First-principles data

the reaction Cu(P(CH3)3)(acac)* → Cu(P(CH3)3)* + acac* on Al-terminated θ-CuAl2(001) precovered with 1.6 acac per nm² (1.83 nm² cell, acac: acetylacetonate) was studied in harmonic transition-state theory on RPBE//rev-vdW-DF2 (remark: the layer rearranges into a higher form than its reference, and a lower one may exist; any barrier to entering the layer is left out; only an estimate, as no saddle converged; may be too fast, as any rise to the separated fragments isn't counted), where its log10(reaction probability per collision from the gas) at 300 °C, site blocking by the layer ignored equals -3.2.
β-H elimination from adsorbed CpRu(CO)2(C2H5) to CpRu(CO)2(C2H4)* + H* on Ru(0001) precovered with 7.5 CO/nm² (1.59 nm² cell) was studied in harmonic transition-state theory on RPBE//rev-vdW-DF2 (remark: may be too fast, as any rise to the separated fragments isn't counted), where its log10(reaction probability per collision from the gas) at 300 °C, site blocking by the layer ignored equals -31.6.
Within harmonic transition-state theory on optB88-vdW//rev-vdW-DF2, the reaction CH3CH2I* → C2H5* + I* on Mo(110) precovered with 1.7 PhEt per nm² (1.75 nm² cell, PhEt: ethylbenzene) (remark: the same calculation in rev-vdW-DF2 missed its lab check on clean surfaces' barriers; a structure isn't fully relaxed; the search may have missed a lower arrangement of the layer; any barrier to entering the layer is left out) is found to have a log10(reaction probability per collision from the gas) at 300 °C, site blocking by the layer ignored of 0.0.
Within harmonic transition-state theory on RPBE//rev-vdW-DF2, CH3CH2OH* → CH2CH2OH* + H* on Ir(111) precovered with 7.8 CO/nm² (1.03 nm² cell) (remark: the barrier may be too high, as the path starts above the reactants' lowest state; the layer rearranges into a higher form than its reference, and a lower one may exist) is found to have a log10(reaction probability per collision from the gas) at 300 °C, site blocking by the layer ignored of -25.7.
W(CH3)6* dissociation into W(CH2)(CH3)5* and H* on the Si-terminated (112) surface of tetragonal WSi2 with 4.8 preadsorbed I atoms per nm² (1.24 nm² cell) was studied in harmonic transition-state theory on RPBE//rev-vdW-DF2 (remark: the surface itself rearranges; the layer rearranges into a higher form than its reference, and a lower one may exist; a lower path, on which other bonds change too, may exist; only an estimate, as no saddle converged; may be too fast, as any rise to the separated fragments isn't counted), where its log10(reaction probability per collision from the gas) at 300 °C, site blocking by the layer ignored equals -40.1.
Within harmonic transition-state theory on optB88-vdW//rev-vdW-DF2, the reaction Rh(cod)(Cp)* → Rh(cyclo[CCHCHCHCH])(cod)* + H* on Rh(211) precovered with 11.2 H per nm² (1.78 nm² cell, cod: 1,5-cyclooctadiene) (remark: the same calculation in rev-vdW-DF2 missed its lab check on clean surfaces' barriers; may be too fast, as any rise to the separated fragments isn't counted) is found to have a log10(reaction probability per collision from the gas) at 300 °C, site blocking by the layer ignored of 0.0.
RhCl(CO)2(ads) → Rh(CO)2(ads) + Cl(ads) on Si-terminated RhSi(011), MnP structure with axes b < a < c, at an I precoverage of 7.6 nm⁻² (1.58 nm² cell) was studied in harmonic transition-state theory on rev-vdW-DF2 (remark: this method missed its lab check on clean surfaces' barriers; any barrier to entering the layer is left out; the saddle is mainly another motion than the bond's breaking; may be too fast, as any rise to the separated fragments isn't counted), where its log10(reaction probability per collision from the gas) at 300 °C, site blocking by the layer ignored equals -4.1.
Within harmonic transition-state theory on RPBE//rev-vdW-DF2, SiCl4* → SiCl3* + Cl* on Si-terminated C54-TiSi2(111) with 5.9 I/nm² preadsorbed (1.36 nm² cell) (remark: the layer has a lower arrangement that the search missed; the barrier may be too high, as the path starts above the reactants' lowest state; the layer rearranges into a higher form than its reference, and a lower one may exist; DFT didn't follow the whole path; may be too fast, as any rise to the separated fragments isn't counted) is found to have a log10(reaction probability per collision from the gas) at 300 °C, site blocking by the layer ignored of -30.6.
Within harmonic transition-state theory on rev-vdW-DF2, the elementary step Si3H8* → SiH3SiHSiH3* + H* on RuSi(110) (CsCl structure, Ru/Si termination) precovered with 7.2 Cl nm⁻² (0.97 nm² cell) (remark: this method missed its lab check on clean surfaces' barriers; the barrier may be too high, as the path starts above the reactants' lowest state; the surface itself rearranges; any barrier to entering the layer is left out) is found to have a log10(reaction probability per collision from the gas) at 300 °C, site blocking by the layer ignored of 0.0.
Within harmonic transition-state theory on RPBE//rev-vdW-DF2, the reaction NiCp(NO)* → Ni(cyclo[CCHCHCHCH])(NO)* + H* on Si-terminated NiSi2(111) precovered with 7.8 Cl per nm² (1.15 nm² cell) (remark: the surface itself rearranges; the layer rearranges into a higher form than its reference, and a lower one may exist; any barrier to entering the layer is left out; may be too fast, as any rise to the separated fragments isn't counted) is found to have a log10(reaction probability per collision from the gas) at 300 °C, site blocking by the layer ignored of -37.1.
the reaction Ru(tmm)(CO)3* → Ru(CH2C(CH)CH2)(CO)3* + H* on Al-terminated RuAl(100) precovered with 14.9 Al per nm² (1.61 nm² cell, tmm: trimethylenemethane) was studied in harmonic transition-state theory on RPBE//rev-vdW-DF2 (remark: the surface itself rearranges; the layer is metastable; a lower path, on which other bonds change too, may exist; may be too fast, as any rise to the separated fragments isn't counted), where its log10 γ at 300 °C, γ = reaction probability per gas-surface collision equals -13.7.
Within harmonic transition-state theory on r²SCAN+rVV10//rev-vdW-DF2, the elementary step SiH3N(CH3)2* → SiH2N(CH3)2* + H* on the Si termination of Mo3Si(110) at 14.8 nm⁻² F precoverage (1.35 nm² cell) (remark: the same calculation in rev-vdW-DF2 missed its lab check on clean surfaces' barriers; the surface itself rearranges; counts from the reactant's rearranged layer; the top may be too high, as its layer is in a higher form than the reactant's; may include a further rebuilding of the surface; any barrier to entering the layer is left out; the saddle is mainly another motion than the bond's breaking; may be too fast, as any rise to the separated fragments isn't counted) is found to have a log10(reaction probability per collision from the gas) at 300 °C, site blocking by the layer ignored of -7.3.